Simulation summary

Q: What does harmonic transition-state theory on RPBE//rev-vdW-DF2 give for Al(N(CH₃)₂)Br(ad) dissociation to Al(N(CH₃)₂)(ad) + Br(ad) over Al₃Sc(111) (Al/Sc termination)?
A: The 200 °C forward rate constant, log10(k/s⁻¹) is 11.9, the 300 °C forward rate constant, log10(k/s⁻¹) is 12.2, the 400 °C forward rate constant, log10(k/s⁻¹) is 12.5 and the lg(k_rev/s⁻¹) at 300 °C, site-normalised, unit coverages is 10.5.

Task: estimate the harmonic transition-state theory on rev-vdW-DF2 result for dissociation of adsorbed NH₂ into adsorbed NH and an adsorbed H atom on Si-terminated MnP-type RhSi(011) (axes b < a < c) (remark: this method missed its lab check on barriers).
Answer: 200 °C forward rate constant, log10(k/s⁻¹) -5.0, 300 °C forward rate constant, log10(k/s⁻¹) -2.0, 400 °C forward rate constant, log10(k/s⁻¹) 0.1 and lg(k_rev/s⁻¹) at 300 °C, site-normalised, unit coverages 9.0

Task: estimate the harmonic transition-state theory on optB88-vdW//rev-vdW-DF2 result for the reaction CHNH* → HCN* + H* on Mo/N-terminated β-Mo2N(001) (remark: the same calculation in rev-vdW-DF2 missed its lab check on barriers).
Answer: 200 °C forward rate constant, log10(k/s⁻¹) 3.0, 300 °C forward rate constant, log10(k/s⁻¹) 4.8, 400 °C forward rate constant, log10(k/s⁻¹) 6.1 and lg(k_rev/s⁻¹) at 300 °C, site-normalised, unit coverages 3.4

Task: estimate the harmonic transition-state theory on rev-vdW-DF2 result for the reaction AlI* + H* → Al* + HI* on Mo(111) (remark: this method missed its lab check on barriers; only an estimate, as no saddle converged).
Answer: lg(kf/s⁻¹) at 200 °C, site-normalised, unit coverages -8.4, lg(kf/s⁻¹) at 300 °C, site-normalised, unit coverages -4.6, lg(kf/s⁻¹) at 400 °C, site-normalised, unit coverages -1.9 and lg(k_rev/s⁻¹) at 300 °C, site-normalised, unit coverages 10.2